Computed values

1. rupture of the In–As bond of In(OH)2(H2O)-AsH2 (a molecular model of InAs) on attack by acetic acid in water, microsolvated by 3 additional H2O, etchant at 1 M, associative route (new group binds the metal first), not the lowest identified: ωB97M-V/C-PCM//B3LYP-D4 (remark: this method missed its lab check; the vibrations don't confirm a saddle; the metal has fewer neighbors than in many solids, so may react far more easily than its film; the metal may hold too few waters; ωB97M-V's barriers on metals are below measured ones) largest free energy barrier at 25 °C measured from the reactants or any preceding minimum 125.7 kJ/mol
2. aqueous cleavage of the Si-H bond of Si(SiH3)3-H (a cluster model of silicon) by HF with HCl, 3 more waters included explicitly, 1 mol dm⁻³ etchant with its components already associated, proceeds directly with no adduct: r2SCAN-D4/SMD//B3LYP-D4 (remark: this method missed its lab check) largest free energy barrier at 25 °C measured from the reactants or any preceding minimum 101.4 kJ/mol, log10 of the pseudo-first-order Eyring rate constant per bond in s⁻¹ at 25 °C and 1 mol/L preassociated etchant -5.0
3. Hf-N bond-breaking reaction in wet etching of an oxidized hafnium nitride surface (modeled as the cluster Hf(OH)3-NHHf(OH)3) by aqueous HCl, explicit solvation by 3 extra waters, 1 molar etchant in preassociated form, bond from metal to entering group formed first: ωB97M-V/SMD//B3LYP-D4 (remark: this method missed its lab check; the metal has fewer neighbors than in many solids, so may react far more easily than its film; the metal may hold too few waters; ωB97M-V's barriers on metals are below measured ones; forms with a further bridge, which can be much lower, were left out) largest free energy barrier at 25 °C measured from the reactants or any preceding minimum 62.6 kJ/mol, log10 of the pseudo-first-order Eyring rate constant per bond in s⁻¹ at 25 °C and 1 mol/L preassociated etchant 1.8
4. HF2⁻-mediated Ge–Si bond scission in the SiGe model cluster Ge(SiH3)3-SiH3 in water, reactants plus 3 explicit H2O, etchant conc. 1 M, direct non-adduct route: ωB97M-V/SMD//B3LYP-D4 (remark: this method missed its lab check; ωB97M-V's barriers for Ge and SiGe are far above those from measured etch rates) largest free energy barrier at 25 °C measured from the reactants or any preceding minimum 177.6 kJ/mol, decadic logarithm of the Eyring–Polanyi rate per bond in s⁻¹ at 25 °C with etchant at 1 mol dm⁻³ -18.3, log_10 of the per-bond second-order Eyring rate constant (M⁻¹ s⁻¹) at 25 °C in the dilute limit -18.3